Calculated properties

In₃BP₂As₂ in Pmm2; PBEsol (remark: without LO-TO splitting); ω_max(Γ) 583 cm-1
Pt2CoGe2 in Amm2, at 2.5 GPa; PBE; density of electronic states g(E) within roughly 0.2 eV on either side of the Fermi level 0.534 states/eV per atom
InGa₄AlAs₆ in Cm; HSE06@PBE; calculated minimum direct energy gap 1.149 eV
InBNP in P3m1, with the lattice vectors of GaBNP; MACE-MPA-0 (machine-learned potential); shear modulus (VRH average) 29.18 GPa; modulus of elasticity (Hill average) 82.20 GPa; stiffness matrix element C11 187.1 GPa; stiffness matrix element C12 95.68 GPa; stiffness matrix element C13 129.1 GPa; stiffness matrix element C33 338.8 GPa
CH in P-3m1, +1.5% shear strain between [11-20] and [1-100]; HSE06@PBE; calculated band gap 4.79 eV
LiPd in P-6m2, -1.5% biaxial strain in the (10-10) plane; PBEsol; lowest zone-centre optic mode frequency (negative when imaginary) 189.8 cm-1
SnIn2Te4, sheet; r2SCAN; workfunction 5.10 eV
WVO₄ in P2/m; PBE; a-axis lattice constant 4.758 angstrom; lattice parameter b 2.856 angstrom; unit-cell edge length c 4.769 angstrom; mass per unit volume 7.659 g cm⁻³; mean NN distance 1.967 angstrom; angle β between the conventional lattice vectors a and c 91.86 degrees
HfSn5O6 in P-6; PBEsol; formation enthalpy -1.47 eV per atom
SnGeBi₂Te₅ in R3m; rSCAN (remark: doubtful: it includes the strain energy of another functional's geometry); formation enthalpy -0.19 eV per atom
Pd₄Se₃S₅ in R3, +1.6% equibiaxial strain in (0001); PBEsol; calculated band gap 0.00 eV
WReS₃Te in P3m1; PBE+D3(BJ); mean atomic volume 19.1 Å3/atom
Na₂Cd₃Te₄ in P-43m, 1.5 GPa; PET-OMat-S (machine-learned potential); mean atomic volume 33.8 Å3/atom
InBPSb in R3m, at 1.5 GPa; MACE-MPA-0 (machine-learned potential) (remark: without LO-TO splitting); ω_max(Γ) 538 cm-1
Sc₈AlInN₁₀ in R-3m; PET-OMAD-S (machine-learned potential) (remark: without LO-TO splitting); ω_max(Γ) 659 cm-1
CoZn in P-6m2, +0.75% equibiaxial strain in (0001); PBEsol; density of electronic states g(E) within roughly 0.2 eV on either side of the Fermi level 1.145 states/eV per atom; mean Fermi velocity ⟨vF⟩ 2.547 10⁵ m/s; spin polarization around the Fermi energy -61.82 %; highest spin moment of any atom 1.306 μB; strain-induced change in total energy 0.994 meV atom⁻¹; average in-plane stress (tensile positive) 2.275 GPa